DFT results

[r2SCAN+rVV10] Ni5Co [P4/mmm], +1.6% [110] uniaxial strain, lateral dimensions fixed: magnetic moment per atom = 0.9 μ_B/atom
[GGA-PBEsol] W [Im-3m]: room-temperature resistivity = 5 μΩ·cm [measured: resistivity 5.5 μΩ cm (bulk value)]
[GGA-PBEsol] ZnCd4S3Se2 [R3m]: frequency of the lowest Γ-point optical mode (negative values denote imaginary frequencies) = 26.03 cm⁻¹
[AM05] NaMg2AlS4 [I-42m]: electron band mass = 0.27 m_0
[N12] Rb2SiCl6 [Fm-3m]: volume = 28 Å³/atom
[r2SCAN+rVV10] Pb6SSeTe4 [P3m1] (remark: doubtful): electron band mass = 0.15 m_0
[rigid-ion Morse (force field)] thortveitite (Sc2Si2O7), -0.5% uniaxial deformation along [001]: strain energy per atom = 0.167 meV per atom, tension-positive uniaxial stress = -0.940 GPa
[GFN1-xTB (tight binding)] TaSi4C5 [P3m1] (remark: without LO-TO splitting): top zone-centre optical mode = 793 cm⁻¹